The complex formed by substitutional Sn and substitutional Au in c-Si (charge +1, spin 1, about C3v symmetry, nucleus: Si with 4 Si at 2.36 to 2.37 Å, 5.73 Å from the atom with the most spin, mean of 3 alike) was studied in PBEsol on HSE06 geometries (remark: the ground state is unsure; the isotropic part lacks core polarization), where its isotropic ²⁹Si hyperfine coupling a equals -4.98 MHz and its axial ²⁹Si hyperfine coupling b (A∥ = a + 2b) equals -1.51 MHz.
Within DD-PBE0 on HSE06 geometries, the complex formed by Ge on the Si site and Al on the Si site in 4H-SiC (4H polytype, charge 0, spin 1/2, on the hexagonal site of Si and the hexagonal site of Si, about C1 symmetry, nucleus: Si with 4 C at 1.88 to 1.89 Å, 7.88 Å from the atom with the most spin) (remark: probably depends on the cell's size; rough, as it's sensitive to the k-mesh; the isotropic part lacks core polarization) is found to have an isotropic ²⁹Si hyperfine coupling a of 12.3 MHz and an axial ²⁹Si hyperfine coupling b (A∥ = a + 2b) of -2.11 MHz.